r2SCAN+rVV10 run on AlMe2Cl adsorbed on dried amorphous SiO2, with strained, exposed Si and 1.4 free OH per nm², coverage 0.69 per nm², intact (remark: one small patch, and a learned potential made the glass; the surface is metastable, as it has a lower form; at best metastable, as a reacted form is lower in r2SCAN+rVV10) finished: surface deformation energy = 1.85 eV, adsorbate deformation energy = 0.76 eV, interaction energy between the distorted adsorbate and distorted surface = -4.40 eV, nonlocal dispersion component of E_ads = -0.28 eV